crystal  space group  method  remark  calculated band gap [eV]
CaAgUCl₆  P-6  r²SCAN+rVV10  -  1.42
Zr₂ZnH₂  I4/mmm  r2SCAN  -  0.00
AgAs₂O₆  C2/m  HSE06  -  2.07
α-sodium aluminate  -  r²SCANh  -  6.87
LiInP2Se6  P-31c  HSE06  -  1.94
RbScSiO4  R-3  DD-r²SCANH with spin-orbit coupling  -  7.07
SrAl₂Se₄  I422  HSE06  -  4.04
LaCuSeS  P1  HSE06  -  1.81
IrSeI  P3m1  HSE06  -  1.04
Rb₃Ag₃Sb₂  R-3m  HSE06  -  1.85
BaMg₂P₂  I4/mmm  HSE06  -  1.31
CaHgO₂  R-3m  HSE06  -  3.81
Rh₂MnIn  Fm-3m  r2SCAN  -  0.00
CuNi(TeO₃)₂  P2₁/m  HSE06  -  2.67
PrSeS  P2₁/c  r2SCAN  4f levels left out  1.06
MgAlSe₂Br  P3m1  HSE06  -  2.73